[r²SCAN] TbErW2N6 (space group C2/c): hole effective mass at 2° from the c axis = 0.48 m_0, hole eff. mass (2° from bc-plane normal) = 1.6 m_0, effective hole mass parallel to b = 2.4 m_0
[r2SCAN+U+rVV10] CsMoCl6 (space group R3m): ab-plane hole mass = 6.8 m_0, effective mass of holes in the c direction = 16 m_0